Simulation summary

Within RPBE//rev-vdW-DF2, the reaction cyclo[CH(Si)CHCHCHCH]* → (Cp)* + Si* on Ni/Si-terminated NiSi(111) is found to have an activation barrier relative to the adsorbed reactant of 0.25 eV.
the dissociation of Mo(NH₂)Br₂* into MoBr₂* and NH₂* on Mo/N-terminated β-Mo₂N(001) was studied in r2SCAN+rVV10//rev-vdW-DF2 (remark: the same calculation in rev-vdW-DF2 missed its lab check), where its activation barrier relative to the adsorbed reactant equals 0.64 eV.
the surface reaction CHCHC_ads → CCHC_ads + H_ads on single-crystal Rh(111) was studied in optB88-vdW//rev-vdW-DF2 (remark: the same calculation in rev-vdW-DF2 missed its lab check), where its activation barrier relative to the adsorbed reactant equals 0.84 eV.
MoO₂F₂* dissociation to MoO₂F* + F* on H/Mo(110) with 10.7 H atoms/nm² (periodic surface cell of 1.12 square nanometres) was studied in rev-vdW-DF2 (remark: this method missed its lab check on clean surfaces' barriers), where its activation barrier relative to the adsorbed reactant equals 0.44 eV, its transition-state energy referenced to the vapour-phase reactant equals -3.13 eV and its transition-state energy relative to that on the clean surface, both referenced to the gas phase equals 0.47 eV.
the reaction Al(hfac)(CH3)* → Al(hfac)* + CH3* on Cu(111) (hfac: hexafluoroacetylacetonate) was studied in optB88-vdW//rev-vdW-DF2 (remark: the same calculation in rev-vdW-DF2 missed its lab check), where its activation barrier relative to the adsorbed reactant equals 1.06 eV.
Within RPBE//rev-vdW-DF2, the reaction Co(CO)(NO)* → Co(CO)* + NO* on Al/Co-terminated CoAl(110) (remark: the saddle has no imaginary mode on a rigid slab) is found to have an activation barrier relative to the adsorbed reactant of 0.49 eV.
Within optB88-vdW//rev-vdW-DF2, the reaction (MeCp)* → cyclo[C(CH2)CHCHCHCH]* + H* on Ru(0001) (remark: the same calculation in rev-vdW-DF2 missed its lab check) is found to have an activation barrier relative to the adsorbed reactant of 0.29 eV.
Within rev-vdW-DF2, SiF₃I* dissociation to SiF₂I* and F* on C54-phase TiSi₂(131) with mixed Si/Ti termination (indexed with a < b < c) (remark: this method missed its lab check; DFT didn't follow the whole path) is found to have an activation barrier relative to the adsorbed reactant of 0.44 eV and a transition-state energy referenced to the vapour-phase reactant of -0.43 eV.
Within rev-vdW-DF2, loss of one I atom from adsorbed SiFI to the surface, forming SiF* and I*, on Si-terminated MoSi₂(112) in the tetragonal phase (remark: this method missed its lab check) is found to have an activation barrier relative to the adsorbed reactant of 0.06 eV.
Within optB88-vdW//rev-vdW-DF2, the dissociation step *Ti(CH₃)(NH)Cl₃ → *Ti(NH)Cl₃ + *CH₃ on the (100) facet of TiN terminated by both N and Ti (remark: the same calculation in rev-vdW-DF2 missed its lab check) is found to have an activation barrier relative to the adsorbed reactant of 0.97 eV.
CH₃N(ads) → CH₂N(ads) + H(ads) on HfN(100) with mixed Hf/N termination was studied in RPBE//rev-vdW-DF2 (remark: the program warned about an electronic state), where its activation barrier relative to the adsorbed reactant equals 0.74 eV.
Within RPBE//rev-vdW-DF2, AlCl₂I(ads) → AlCl₂(ads) + I(ads) on Al₃Sc(111) with mixed Al/Sc termination is found to have an activation barrier relative to the adsorbed reactant of 0.11 eV and a transition-state energy referenced to the vapour-phase reactant of -1.08 eV.
loss of one Cl atom from adsorbed Nb(CH₃)₃Cl₂ to the surface, forming Nb(CH₃)₃Cl* and Cl*, on Si-terminated NbSi₂(101̄2) was studied in rev-vdW-DF2 (remark: this method missed its lab check; the barrier may be too low, as DFT didn't follow the whole path), where its activation barrier relative to the adsorbed reactant equals 0.26 eV and its transition-state energy referenced to the vapour-phase reactant equals -1.45 eV.
Within optB88-vdW//rev-vdW-DF2, the reaction Rh(C2H4)(Cp)* → Rh(C2H4)* + (Cp)* on Si-terminated MnP-type RhSi(011) (axes b < a < c) (remark: the same calculation in rev-vdW-DF2 missed its lab check; the barrier may be far too high, as the path may not begin at the reactant's lowest pose; DFT didn't follow the whole path) is found to have an activation barrier relative to the adsorbed reactant of 0.47 eV.
Within rev-vdW-DF2, the surface reaction CH₃CH₂CH_ads → CH₃CH₂C_ads + H_ads on single-crystal Ir(111) (remark: this method missed its lab check; the saddle is mainly another motion than the bond's breaking) is found to have an activation barrier relative to the adsorbed reactant of 0.06 eV.
WCl₅* → WCl₄* + Cl* on Si-terminated tetragonal WSi₂(112) with 14.5 preadsorbed Si atoms/nm² (periodic surface cell of 1.24 square nanometres) was studied in RPBE//rev-vdW-DF2 (remark: the search may have missed a lower arrangement of the layer), where its activation barrier relative to the adsorbed reactant equals 0.03 eV, its transition-state energy referenced to the vapour-phase reactant equals -1.19 eV and its transition-state energy relative to that on the clean surface, both referenced to the gas phase equals 0.16 eV.